Task: estimate the DFT (r2SCAN) result for CaIn2O4 (Cmcm) (no spin).
Answer: formation energy -2.2 eV/atom

Q: What does DFT (r2SCAN) give for U2TiC2 (#12)?
A: The ρ_calc is 13.38 g/cm^3, the decomposition energy ΔEd (compound minus competing phases) is 71 meV atom⁻¹ and the DOS(EF) is 0.86 per eV per atom.

Q: What does DFT (r2SCAN) give for GdBiO3 (#11)?
A: The atomic volume is 15 A^3/atom.

Q: What does r2SCAN+rVV10 give for Ge4Te (#63)?
A: The atomic volume is 26 A^3/atom.

Task: estimate the DFT (r2SCAN) result for Fe4Al9 (#123).
Answer: ρ_calc 3.95 g/cm^3, decomposition energy ΔEd (compound minus competing phases) 123 meV atom⁻¹, cohesion energy 4.04 eV/atom and DOS(EF) 0.37 per eV per atom

Q: What does r2SCAN+rVV10 give for MoAgAsS (#164)?
A: The ρ_calc is 6.94 g/cm^3 and the cohesion energy is 4.22 eV/atom.

Task: estimate the r2SCAN+rVV10 result for Cu2Hg2SiSe5 (#5).
Answer: atomic volume 23 A^3/atom

Q: What does DFT (r2SCAN) give for VCrCo2Si2 (#11)?
A: The magnetization M is 0.0 μ_B/atom.